binary-encounter-Bethe (BEB) theory on G0W0 levels//ωB97X-D3(BJ) predicts that gaseous SiFBrI (name: bromofluoroiodosilyl radical) (remark: not checked against measurements) has a total electron-impact ionization cross section at 70 eV of 13.2 Å², a total electron-impact ionization cross section at 100 eV of 12.5 Å², a total electron-impact ionization cross section at 200 eV of 9.48 Å², a total electron-impact ionization cross section at 500 eV of 5.40 Å² and a total electron-impact ionization cross section at 1000 eV of 3.24 Å².
binary-encounter-Bethe (BEB) theory on G0W0 levels//ωB97X-D3(BJ) predicts that gaseous Zr(NH2)2(NMe2)2 (name: diamidobis(dimethylamido)zirconium) (remark: not checked against measurements) has a total electron-impact ionization cross section at 70 eV of 29.1 Å², a total electron-impact ionization cross section at 100 eV of 28.2 Å², a total electron-impact ionization cross section at 200 eV of 22.3 Å², a total electron-impact ionization cross section at 500 eV of 13.0 Å² and a total electron-impact ionization cross section at 1000 eV of 7.90 Å².
binary-encounter-Bethe (BEB) theory on G0W0 levels//ωB97X-D3(BJ) predicts that gaseous guan (name: the neutral radical of the N,N'-diisopropyl-2-dimethylamidoguanidinato ligand) (remark: not checked against measurements) has a total electron-impact ionization cross section at 70 eV of 32.4 Å², a total electron-impact ionization cross section at 100 eV of 31.6 Å², a total electron-impact ionization cross section at 200 eV of 25.1 Å², a total electron-impact ionization cross section at 500 eV of 14.7 Å² and a total electron-impact ionization cross section at 1000 eV of 8.90 Å².
binary-encounter-Bethe (BEB) theory on G0W0 levels//ωB97X-D3(BJ) gives gaseous GeMe3I (name: iodotrimethylgermane) (remark: not checked against measurements) a total electron-impact ionization cross section at 70 eV of 18.9 Å², a total electron-impact ionization cross section at 100 eV of 17.7 Å², a total electron-impact ionization cross section at 200 eV of 13.3 Å², a total electron-impact ionization cross section at 500 eV of 7.45 Å² and a total electron-impact ionization cross section at 1000 eV of 4.44 Å².
binary-encounter-Bethe (BEB) theory on G0W0 levels//ωB97X-D3(BJ) gives gaseous Ge(OEt)2 (name: diethoxogermanium) (remark: not checked against measurements) a total electron-impact ionization cross section at 70 eV of 18.7 Å², a total electron-impact ionization cross section at 100 eV of 18.3 Å², a total electron-impact ionization cross section at 200 eV of 14.7 Å², a total electron-impact ionization cross section at 500 eV of 8.66 Å² and a total electron-impact ionization cross section at 1000 eV of 5.26 Å².
binary-encounter-Bethe (BEB) theory on G0W0 levels//ωB97X-D3(BJ) gives gaseous B(OH) (name: hydroxoboron) (remark: not checked against measurements) a total electron-impact ionization cross section at 70 eV of 3.84 Å², a total electron-impact ionization cross section at 100 eV of 3.77 Å², a total electron-impact ionization cross section at 200 eV of 3.06 Å², a total electron-impact ionization cross section at 500 eV of 1.84 Å² and a total electron-impact ionization cross section at 1000 eV of 1.13 Å².
binary-encounter-Bethe (BEB) theory on G0W0 levels//ωB97X-D3(BJ) gives gaseous AlCpMe2 (name: (cyclopentadienyl)dimethylaluminium) (remark: not checked against measurements) a total electron-impact ionization cross section at 70 eV of 21.9 Å², a total electron-impact ionization cross section at 100 eV of 21.0 Å², a total electron-impact ionization cross section at 200 eV of 16.2 Å², a total electron-impact ionization cross section at 500 eV of 9.31 Å² and a total electron-impact ionization cross section at 1000 eV of 5.59 Å².
binary-encounter-Bethe (BEB) theory on G0W0 levels//ωB97X-D3(BJ) predicts that gaseous SiF3(NEt2) (name: (diethylamino)trifluorosilane) (remark: not checked against measurements) has a total electron-impact ionization cross section at 70 eV of 18.3 Å², a total electron-impact ionization cross section at 100 eV of 18.6 Å², a total electron-impact ionization cross section at 200 eV of 15.6 Å², a total electron-impact ionization cross section at 500 eV of 9.55 Å² and a total electron-impact ionization cross section at 1000 eV of 5.90 Å².
binary-encounter-Bethe (BEB) theory on G0W0 levels//ωB97X-D3(BJ) gives gaseous AsH2(NEtMe) (name: (ethylmethylamino)arsine) (remark: not checked against measurements) a total electron-impact ionization cross section at 70 eV of 16.3 Å², a total electron-impact ionization cross section at 100 eV of 15.6 Å², a total electron-impact ionization cross section at 200 eV of 12.1 Å², a total electron-impact ionization cross section at 500 eV of 6.96 Å² and a total electron-impact ionization cross section at 1000 eV of 4.18 Å².
binary-encounter-Bethe (BEB) theory on G0W0 levels//ωB97X-D3(BJ) gives gaseous SiH2I (name: iodosilyl radical) (remark: not checked against measurements) a total electron-impact ionization cross section at 70 eV of 9.89 Å², a total electron-impact ionization cross section at 100 eV of 8.96 Å², a total electron-impact ionization cross section at 200 eV of 6.42 Å², a total electron-impact ionization cross section at 500 eV of 3.48 Å² and a total electron-impact ionization cross section at 1000 eV of 2.04 Å².
binary-encounter-Bethe (BEB) theory on Hartree-Fock orbitals with an ωB97M-V threshold predicts that gaseous LaCp2(SH) (name: bis(cyclopentadienyl)(sulfanyl)lanthanum) (remark: not checked against measurements) has a total electron-impact ionization cross section at 70 eV of 30.8 Å², a total electron-impact ionization cross section at 100 eV of 29.5 Å², a total electron-impact ionization cross section at 200 eV of 23.0 Å², a total electron-impact ionization cross section at 500 eV of 13.3 Å² and a total electron-impact ionization cross section at 1000 eV of 8.00 Å².
binary-encounter-Bethe (BEB) theory on G0W0 levels//ωB97X-D3(BJ) gives gaseous Al(NMe2) (name: (dimethylamido)aluminium) (remark: not checked against measurements) a total electron-impact ionization cross section at 70 eV of 12.3 Å², a total electron-impact ionization cross section at 100 eV of 11.6 Å², a total electron-impact ionization cross section at 200 eV of 8.87 Å², a total electron-impact ionization cross section at 500 eV of 5.06 Å² and a total electron-impact ionization cross section at 1000 eV of 3.03 Å².
binary-encounter-Bethe (BEB) theory on G0W0 levels//ωB97X-D3(BJ) predicts that gaseous HNEtMe (name: ethylmethylamine) (remark: not checked against measurements) has a total electron-impact ionization cross section at 70 eV of 11.7 Å², a total electron-impact ionization cross section at 100 eV of 11.4 Å², a total electron-impact ionization cross section at 200 eV of 9.05 Å², a total electron-impact ionization cross section at 500 eV of 5.29 Å² and a total electron-impact ionization cross section at 1000 eV of 3.20 Å².
binary-encounter-Bethe (BEB) theory on G0W0 levels//ωB97X-D3(BJ) gives gaseous TeI (name: tellurium monoiodide) (remark: not checked against measurements) a total electron-impact ionization cross section at 70 eV of 11.1 Å², a total electron-impact ionization cross section at 100 eV of 9.93 Å², a total electron-impact ionization cross section at 200 eV of 7.01 Å², a total electron-impact ionization cross section at 500 eV of 3.76 Å² and a total electron-impact ionization cross section at 1000 eV of 2.20 Å².
binary-encounter-Bethe (BEB) theory on G0W0 levels//ωB97X-D3(BJ) gives gaseous SnCl2(OMe) (name: dichloro(methoxo)tin) (remark: not checked against measurements) a total electron-impact ionization cross section at 70 eV of 15.4 Å², a total electron-impact ionization cross section at 100 eV of 14.8 Å², a total electron-impact ionization cross section at 200 eV of 11.5 Å², a total electron-impact ionization cross section at 500 eV of 6.62 Å² and a total electron-impact ionization cross section at 1000 eV of 3.98 Å².
binary-encounter-Bethe (BEB) theory on G0W0 levels//ωB97X-D3(BJ) predicts that gaseous 1,2,4,5-C6H2F4 (name: 1,2,4,5-tetrafluorobenzene) (remark: not checked against measurements) has a total electron-impact ionization cross section at 70 eV of 14.7 Å², a total electron-impact ionization cross section at 100 eV of 15.3 Å², a total electron-impact ionization cross section at 200 eV of 13.3 Å², a total electron-impact ionization cross section at 500 eV of 8.42 Å² and a total electron-impact ionization cross section at 1000 eV of 5.27 Å².
binary-encounter-Bethe (BEB) theory on Hartree-Fock orbitals with an ωB97M-V threshold predicts that gaseous Zr(OMe)3(OSiMe3) (name: trimethoxo(trimethylsiloxo)zirconium) (remark: not checked against measurements) has a total electron-impact ionization cross section at 70 eV of 29.5 Å², a total electron-impact ionization cross section at 100 eV of 29.3 Å², a total electron-impact ionization cross section at 200 eV of 23.9 Å², a total electron-impact ionization cross section at 500 eV of 14.3 Å² and a total electron-impact ionization cross section at 1000 eV of 8.73 Å².
binary-encounter-Bethe (BEB) theory on G0W0 levels//ωB97X-D3(BJ) predicts that gaseous InH2(NH2) (name: amidodihydridoindium) (remark: not checked against measurements) has a total electron-impact ionization cross section at 70 eV of 8.21 Å², a total electron-impact ionization cross section at 100 eV of 8.04 Å², a total electron-impact ionization cross section at 200 eV of 6.57 Å², a total electron-impact ionization cross section at 500 eV of 4.03 Å² and a total electron-impact ionization cross section at 1000 eV of 2.50 Å².
binary-encounter-Bethe (BEB) theory on G0W0 levels//ωB97X-D3(BJ) predicts that gaseous La(NH2)(OEt)2 (name: amidodiethoxolanthanum) (remark: not checked against measurements) has a total electron-impact ionization cross section at 70 eV of 25.3 Å², a total electron-impact ionization cross section at 100 eV of 24.7 Å², a total electron-impact ionization cross section at 200 eV of 19.7 Å², a total electron-impact ionization cross section at 500 eV of 11.6 Å² and a total electron-impact ionization cross section at 1000 eV of 7.05 Å².
binary-encounter-Bethe (BEB) theory on G0W0 levels//ωB97X-D3(BJ) gives gaseous GeMe(vinyl) (name: methyl(vinyl)germanium) (remark: not checked against measurements) a total electron-impact ionization cross section at 70 eV of 12.7 Å², a total electron-impact ionization cross section at 100 eV of 12.0 Å², a total electron-impact ionization cross section at 200 eV of 9.07 Å², a total electron-impact ionization cross section at 500 eV of 5.14 Å² and a total electron-impact ionization cross section at 1000 eV of 3.07 Å².
binary-encounter-Bethe (BEB) theory on G0W0 levels//ωB97X-D3(BJ) gives gaseous Ta(GeH3)Cl4 (name: tetrachloro(germyl)tantalum) (remark: not checked against measurements) a total electron-impact ionization cross section at 70 eV of 22.9 Å², a total electron-impact ionization cross section at 100 eV of 21.7 Å², a total electron-impact ionization cross section at 200 eV of 16.5 Å², a total electron-impact ionization cross section at 500 eV of 9.40 Å² and a total electron-impact ionization cross section at 1000 eV of 5.62 Å².
binary-encounter-Bethe (BEB) theory on G0W0 levels//ωB97X-D3(BJ) gives gaseous Pd(CO)3 (name: tricarbonylpalladium) (remark: not checked against measurements) a total electron-impact ionization cross section at 70 eV of 15.0 Å², a total electron-impact ionization cross section at 100 eV of 15.2 Å², a total electron-impact ionization cross section at 200 eV of 13.0 Å², a total electron-impact ionization cross section at 500 eV of 8.09 Å² and a total electron-impact ionization cross section at 1000 eV of 5.03 Å².
binary-encounter-Bethe (BEB) theory on G0W0 levels//ωB97X-D3(BJ) gives gaseous Zn(OtBu) (name: (tert-butoxo)zinc) (remark: not checked against measurements) a total electron-impact ionization cross section at 70 eV of 16.6 Å², a total electron-impact ionization cross section at 100 eV of 16.4 Å², a total electron-impact ionization cross section at 200 eV of 13.6 Å², a total electron-impact ionization cross section at 500 eV of 8.44 Å² and a total electron-impact ionization cross section at 1000 eV of 5.28 Å².
binary-encounter-Bethe (BEB) theory on G0W0 levels//ωB97X-D3(BJ) predicts that gaseous SiF2(OSiH3) (name: difluoro(siloxo)silicon) (remark: not checked against measurements) has a total electron-impact ionization cross section at 70 eV of 9.87 Å², a total electron-impact ionization cross section at 100 eV of 9.99 Å², a total electron-impact ionization cross section at 200 eV of 8.42 Å², a total electron-impact ionization cross section at 500 eV of 5.20 Å² and a total electron-impact ionization cross section at 1000 eV of 3.22 Å².